A (101) slab of TaAu (space group P4/mmm, no. 123) was studied in RPBE, where its DFT-RPBE adsorption energy E_ads of O equals -1.94 eV.